At the HSE level, the complex formed by an aluminum-on-silicon substitution and an oxygen vacancy defect in quartz (SiO$_{2}$) in P3$_{2}$21 (net spin 0 μB at charge +1 and 1 μB at charge 0, in a metastable form at charge +1) (remark: it has rearranged away from the named sites; one charge is never the lowest (negative U); other motions may carry the capture; the carrier changes its orbital on the way; one vibration describes it poorly; such barriers missed their lab check, and real ones can be far lower) shows a nonradiative electron capture barrier in the Marcus approximation, charge state +1 before capture of 0.11 eV.
At the DD-r2SCAN + one-dimensional multiphonon theory with HSE06 coupling level, a chlorine-on-oxygen substitution in Cu$_{2}$O in Pn-3m (net spin 1 μB at charge 0 and 0 μB at charge -1, in a metastable form at charge -1) (remark: it has rearranged away from the named sites; one charge is never the lowest (negative U); such values missed their lab check badly, and real capture can be far faster) shows a σ$_{n}$(T = 300 K) for direct multiphonon capture of an electron at a defect of charge 0 of 3.9e-18 cm².
At the G0W0@ωB97X-D3(BJ)//ωB97X-D3(BJ) level, gaseous SnMe3(CH2SiMe3) (name: trimethyl(trimethylsilylmethyl)tin) (remark: not checked against measurements) shows an electron binding energy of occupied level 14, numbered downward from the highest with degenerate levels taken together of 22.9 eV.
At the HSE06 (partly with r2SCAN force constants) + T-matrix and Boltzmann transport level, interstitial Al in ZnInGaO4 in R3m (ordered model, charge +3, no free-carrier scattering, averaged over directions) (remark: the same calculation in r2SCAN missed its lab check on dopants that give free carriers; the defect's scattering is probably a little low; the real, disordered material conducts heat much less well) shows a number density of defects degrading the 300 K lattice thermal conductivity by 10% of 1.1e+19 cm^-3 and a number density of defects degrading the 300 K lattice thermal conductivity by 50% of 2e+20 cm^-3.
According to DD-PBE0 on HSE06 geometries, interstitial Ir in α-Al2O3 in R-3c (charge 0, spin 1/2, about C1 symmetry, nucleus: Al with 4 O at 1.76 to 2.01 Å and 1 Ir at 2.18 Å, 2.18 Å from the atom with the most spin) (remark: this charge is never the stable one) has an e²qQ/h of ²⁷Al of -22.4 MHz and a spin density integrated over the atom's Voronoi cell of -0.020 electrons.
At the r2SCAN molecular dynamics level, the recoil ejection of HfCl from the surface of amorphous HfO2 with 6.7 OH per nm², then modified (added HCl: 0.8 per nm²) (kick along the outward normal to the group HfCl as a whole, which has 6 Hf-O bonds to the surface and whose Hf lies 3.26 Å below the highest atom, 1.19 nm² cell at 0 K, one trajectory after a recoil of 20.41 eV, the departing fragment being the kicked atoms with any ligands that hung on them, less any that have broken away) (remark: may be off, as the trajectory didn't conserve energy well; a learned potential made the glass) shows a surface-normal kinetic energy of the escaping fragment at 13.3 fs of 17.71 eV, a surface-normal kinetic energy of the escaping fragment at 25.3 fs of 13.91 eV, a surface-normal kinetic energy of the escaping fragment at 41.8 fs of 9.69 eV, a surface-normal kinetic energy of the escaping fragment at 59.8 fs of 7.02 eV, a surface-normal kinetic energy of the escaping fragment at 79.3 fs of 6.55 eV and a surface-normal kinetic energy of the escaping fragment at 101.8 fs of 4.68 eV.
According to r2SCAN with a full core hole, an O atom (neighbours Ga at 1.80 Å (which has 4 O), In at 2.09 Å (5 O), In at 2.15 Å (5 O); 3.24 Å from the defect) at an O vacancy (charge +2; the missing O was bonded to 2 Ga and 1 Zn; nearest metals Ga at 1.7 Å, Ga at 2.3 Å, Zn at 2.5 Å, Ga at 3.4 Å and Zn at 3.7 Å) in amorphous 2:3:1 indium-gallium-zinc oxide (1 eV broadening, energy scale calibrated to ZnO's measured peak) (remark: such values missed their lab check; a learned potential made the glass; includes a lasting rearrangement of the glass) has an O K-edge onset energy (σ = 0.25 Mb) of 531.74 eV, a spectral centroid E$_{c}$ of the oxygen K-edge absorption in the range 528 to 548 eV of 538.47 eV, a position of the 1st of 4 absorption peaks at the O K edge of 533.3 eV, an O K-edge XAS peak position (peak 2 of 4) of 537.1 eV, an E$_{peak}$ (O K-edge absorption, peak 3 of 4) of 540.0 eV and a 4th peak energy in O K-XANES (of 4 peaks) of 542.8 eV.
According to G0W0@ωB97X-D3(BJ)//ωB97X-D3(BJ), gaseous TiCl2Br (name: bromodichlorotitanium) (remark: not checked against measurements) has an electron binding energy of occupied level 13, numbered downward from the highest with degenerate levels taken together of 24.8 eV.
At the HSE06 + transition-state theory with a kT/h prefactor level, a Si dangling bond (backed by one Ge, one O and one Si) near the interface of HfO2/SiO2 on Si0.5Ge0.5(001) strained to Si (0.4 Å into the Si0.5Ge0.5 from interface 4, the lower (001) face of Si0.5Ge0.5 against SiO2, total charge 0, reaction: among the atoms of Si• + HF, a step that breaks Hf-F and forms Si-F) (remark: one path at one site in one model; a more direct path may be much lower; the reactants have a lower arrangement; not checked against measurements) shows a log₁₀ of the forward reaction rate constant, s⁻¹, at 125 °C of -7.2 and a log₁₀ of the forward reaction rate constant, s⁻¹, at 400 °C of 1.2.
At the HSE level, O on C's site in C in Fd-3m (net spin 0 μB at charge +2 and 1 μB at charge +1) (remark: such energies were too low in their lab check) shows a vertical photoluminescence energy for electron capture at charge +2 of 4.13 eV and a vertical photoionisation energy for hole release from charge state +2 of 1.17 eV.
At the HSE level, an In-site vacancy near the interface of HfO$_{2}$ atop In-terminated InAs(001) (1.0 Å into the InAs from interface 2, the lower cation-terminated (001) face of InAs against HfO2, at a site bonded to 2 As + 2 O, Fermi level at the VBM of InAs, against tetragonal In) (remark: one site in one model; includes a wider rearrangement of the stack; a hybrid's energy for a metal is a doubtful reference; not checked against measurements) shows an E$_{f}$ (q = -2) of 4.48 eV and an E$_{f}$ (q = -3) of 5.04 eV.
According to PBEsol on HSE06 geometries, interstitial H (charge -1; 3.4 Å into the amorphous Al2O3 from the interface at the Ga face (0001) of Al0.25Ga0.75N; nearest its centre are H at 0.0 Å, Al at 1.6 Å and Al at 1.7 Å) in a stack of Al$_{2}$O$_{3}$-covered Al$_{0.25}$Ga$_{0.75}$N(0001) (remark: atoms' shifts narrowly missed their lab check; one small model of the interface; the glass has partly ordered) has a defect-induced initial-state ΔE$_{B}$(O 1s) for one atom at a distance of 3.2 Å from the defect center of -0.21 eV.
At the RPBE//rev-vdW-DF2 level, the reaction Ru(PhEt)(chd)* → Ru(cyclo[C(CH2CH2)CHCHCHCHCH])(chd)* + H* on Ru(10-15) precovered with 11.8 H per nm² (1.69 nm² cell, PhEt: ethylbenzene, chd: 1,3-cyclohexadiene) shows a transition-state energy relative to that on the clean surface, both referenced to the gas phase of 2.56 eV.
At the B3LYP-D4/C-PCM level, the wet-etch step in which HF in water breaks the Si–Si bond of the SiH$_{3}$-SiH$_{3}$ model of silicon (2 further explicit waters, etchant at 1 mol/L, associative path) (remark: this method missed its lab check) shows a Gibbs free energy rise ΔG (25 °C, between the two barrier-defining points of ωB97M-V) of 138.5 kJ/mol.
At the transition-state theory with Eckart tunneling on CCSD(T)//ωB97X-D3(BJ) level, the gas-phase reaction SiF$_{4}$ + (CH$_{3}$)$_{3}$CNH$_{2}$ → SiF$_{3}$NHC(CH$_{3}$)$_{3}$ + HF (remark: the same calculation in ωB97M-V missed its lab check on rates) shows a log₁₀ of the rate coefficient in cm³ molecule⁻¹ s⁻¹ at 100 °C in the high-pressure limit of -29.4, a log₁₀ of the rate coefficient in cm³ molecule⁻¹ s⁻¹ at 200 °C in the high-pressure limit of -26.3, a log₁₀ of the rate coefficient in cm³ molecule⁻¹ s⁻¹ at 300 °C in the high-pressure limit of -24.2 and a log₁₀ of the rate coefficient in cm³ molecule⁻¹ s⁻¹ at 400 °C in the high-pressure limit of -22.7.
At the r²SCAN level, Cr at the Cu(111)/3C-SiC(111) coincidence interface with Si-terminated SiC (one solute atom per 0.72 nm², matched at 13:9 surface cells, rotated by 13.9°, SiC strained by -1.4% and -1.4%) (remark: this method missed its lab check; an idealized interface, with no sites tried inside the SiC; the conductor would break within itself first; includes a transfer of charge that parted faces wouldn't have) shows an effect of solute on work of separation, per solute atom, Rice-Wang (positive = cohesion-enhancing, negative = embrittling), SiC-side fracture surface carrying the solute of -0.09 eV and a W$_{sep}$(segregated) − W$_{sep}$(clean) per unit area, solute on the SiC fracture surface of -0.02 J m⁻².
At the RPBE on r2SCAN geometries level, Ir impurity in Ta$_{2}$N in P-31m (rich limits set by the pure elements or spontaneous vacancies, ignoring other compounds) (remark: the same calculation in r2SCAN missed its lab check) shows an equilibrium activation energy for diffusion by the Ta vacancy mechanism, relative to its most stable site (Ta-rich limit) of 4.90 eV and an equilibrium activation energy Q for diffusion via Ta vacancies in the N-rich limit, measured from its lowest-energy site of 3.72 eV.
According to rev-vdW-DF2, the reaction HCN* → CN* + H* on Ir(111) precovered with 6.8 CN per nm² (1.03 nm² cell) (remark: this method missed its lab check on clean surfaces' barriers; the barrier may be too high, as the path starts above the reactants' lowest state; the layer rearranges into a higher form than its reference, and a lower one may exist; the search may have missed a lower arrangement of the layer) has an energy barrier for the surface reaction from the adsorbed initial state of 1.89 eV, an E$_{TS}$ relative to the gas-phase reactant of 0.47 eV and a transition-state energy relative to that on the clean surface, both referenced to the gas phase of 0.83 eV.
According to TASK on r2SCAN geometries, Zn$_{2}$SnO$_{4}$ (P$_{4122}$) doped with Ge on 6.25% of the Sn sites (7.7×10²⁰ cm⁻³) (periodic array of neutral dopants, at the undoped r2SCAN lattice, no spin-orbit coupling) (remark: not checked against measurements) has a VBM shift upon doping, with host-core alignment of 0.005 eV, a Bloch character retained by the valence band edge of 99 %, a Ge contribution to the valence band maximum of 0.0 %, an E$_{C}$(doped) − E$_{C}$(undoped) with the host cores aligned of -0.002 eV, a band-unfolding weight of the CBM state of 100 % and a Ge share of the CB edge of 1.5 %.
According to PBEsol at r2SCAN's lattice, N on As's site next to Se on As's site in zinc-blende GaAs in F-43m (charge +1, Cs symmetry) has an average distance between the defect N and its 4 neighbouring Ga atoms in a supercell of 64 lattice sites sampled at a single k-point of 2.070 angstrom.
At the LAK on r2SCAN geometries level, an O atom (bonded to 1 In, 1 Ga and 2 Zn at 1.91 to 2.19 Å) in amorphous 2:1:2 indium-gallium-zinc oxide (defect-free, quenched sample 6) (remark: such values missed their lab check; a learned potential made the glass) shows a ¹⁷O quadrupole coupling constant (C_Q) of 1.94 MHz.
At the HSE06 on r2SCAN geometries level, Fe on Ge's site at the 30° Shockley partial in Ge in Fd-3m (Burgers vector 1/6⟨112⟩, line along ⟨110⟩, glide plane (111), core structure: glide set, with its core atoms paired along the line, one defect per 16.1 Å of line) (remark: not checked against measurements; an electronic state is unsure) shows a ground-state charge of the core-segregated defect with E$_{F}$ at the middle of the band gap of -1 e, an equilibrium charge state q in the bulk for E$_{F}$ = E$_{VBM}$ + E$_{g}$/2 of -1 e, a (0/-1) transition level above the bulk valence band maximum for the defect in bulk material of 0.05 eV and a (-1/-2) transition level above the bulk valence band maximum for the defect in bulk material of 0.50 eV.
At the PBEsol on HSE06 geometries level, Ni on Si's site in Si2N2O in Cmc21 (charge -2, spin 1, about C1 symmetry, nucleus: Si with 1 O at 1.65 Å and 3 N at 1.65 to 1.75 Å, 3.04 Å from the atom with the most spin) shows a spin density integrated over the atom's Voronoi cell of 0.008 electrons.
At the HISS level, an O vacancy with added H near the interface of Al2SiO5 on GaN(0001) (0.8 Å into the amorphous Al2SiO5 from interface 1, the Ga face, (0001), of GaN against Al2SiO5) (remark: one site in one model; one charge is only metastable; the passivant doesn't stay bonded at the defect; the same calculation in HSE06 missed its lab check) shows a trap energy E$_{T}$ − E$_{V}$ for the +3/+2 transition, with respect to the GaN valence band of 4.65 eV and a trap energy E$_{T}$ − E$_{V}$ for the +2/+1 transition, with respect to the GaN valence band of -0.08 eV.
According to r²SCAN, an ordered alloy with Nb on 1 of 16 W sites in W in Im-3m (neutral W15Nb cell of symmetry Pm-3m, in tension along [100], other stresses relaxed) has a d(W–W) (most elongated W–W bond, tensile strain ε = 0%) of 3.186 angstrom, a d(W–W) (most elongated W–W bond, tensile strain ε = 1%) of 3.220 angstrom, a d(W–W) (most elongated W–W bond, tensile strain ε = 2.5%) of 3.269 angstrom, a d(W–W) (most elongated W–W bond, tensile strain ε = 5%) of 3.353 angstrom, a d(W–W) (most elongated W–W bond, tensile strain ε = 7.5%) of 3.437 angstrom and a d(W–W) (most elongated W–W bond, tensile strain ε = 10%) of 3.524 angstrom.
According to rev-vdW-DF2, antiparallel CdI$_{2}$-type ZnI$_{2}$ bilayer, sliding path from AbC AcB stacking to AbC BaC stacking (sites lettered from the bottom, anions in capitals) (remark: the same calculation in r2SCAN+rVV10 missed its lab check; sensitive to the choice of valence shells) has a shear domain wall thickness in the FK model of 2.80 nm.
According to r²SCAN, the complex formed by a carbon-on-boron substitution and a boron vacancy defect in h-BN in P6$_{3}$/mmc (at the measured lattice, charge -1, Cs symmetry, local vibrational mode: the only one, mainly a stretch of N-C) has a harmonic vibrational frequency shift on substituting ¹³C for the defect's ¹²C of -30.3 cm^-1 and a Δω$_{harm}$ (¹⁴N → ¹⁵N at an N site 1.27 Å from the defect C) of -19.9 cm^-1.
At the r2SCAN+rVV10 level, a self-standing CeO$_{2}$(111) film of 5 cationic layers derived from the bulk Fm-3m fluorite structure (with 3 × (O replaced by 2 F) on each face per 51 Å² cell) (remark: not checked against measurements) shows an interlayer relaxation between cation layers 1 and 2 relative to the bulk (numbered from the surface, averaged over both faces) of 0.5 % and an interlayer relaxation between cation layers 2 and 3 relative to the bulk (numbered from the surface, averaged over both faces) of 0.1 %.
According to r²SCAN, a Zn atom (neighbours O at 1.87, 1.88 and 1.96 Å; nearest metal Zn at 2.86 Å; 2.35 Å from the defect) at an O vacancy (charge +2; the missing O was bonded to 1 Ga and 2 Zn; nearest metals Zn at 2.1 Å, Zn at 2.3 Å, Ga at 2.9 Å, Zn at 3.1 Å and Zn at 3.2 Å) in amorphous 1:1:4 indium-gallium-zinc oxide (remark: such values missed their lab check; a learned potential made the glass) has a nuclear quadrupole coupling constant C_Q of ⁶⁷Zn of 49.9 MHz and an electric field gradient asymmetry parameter of 0.38.
According to ωB97M(2) with measured sublimation enthalpies, the reaction Ni(EtCp)2(g) + 14 NH3(g) → Ni(s) + 14 HCN(g) + 23 H2(g) (remark: the same calculation in ωB97M-V missed its lab check) has an enthalpy change of the reaction at 298 K of 25.09 eV.
At the PBE0-D3(BJ) on r2SCAN+rVV10 geometries level, the reaction Zr-O + H2S → Zr-SH + H-O of one molecule with one Zr-O bond in ZrO$_{2}$ in the amorphous state (at one 2.04 Å bond picked as typical, with the attacked Zr bonded to 6 O, and the leaving O to 3 Zr at angles of 106° and 142° to the bond) (remark: barely checked against measurements; a learned potential made the glass; other bonds change too; probably about 0.2 eV too low, to judge by coupled cluster on molecules; the search is unsure in glasses with a metal; the attacked bond doesn't fully break) shows a transition-state energy relative to the gas-phase molecule and pristine glass of 2.71 eV and a transition-state energy above the molecule's lowest state beside the bond of 0.74 eV.
According to harmonic transition-state theory on rev-vdW-DF2, the reaction Rh(acac)(cod)* → Rh(cyclo[CCH2CH2CHCHCH2CH2CH])(acac)* + H* on Rh(100) (acac: acetylacetonate, cod: 1,5-cyclooctadiene) (remark: this method missed its lab check on barriers) has a log₁₀ of the forward rate constant k$_{f}$ (s⁻¹) at 200 °C of 12.8, a log₁₀ of the forward rate constant k$_{f}$ (s⁻¹) at 300 °C of 12.7, a log₁₀ of the forward rate constant k$_{f}$ (s⁻¹) at 400 °C of 12.8, a log₁₀(k_−1/s⁻¹), reverse step, per site with θ = 1 for each reacting adsorbate, T = 300 °C of 5.8 and a log10 of the reactive uptake coefficient per gas-surface collision at T = 300 °C of 0.0.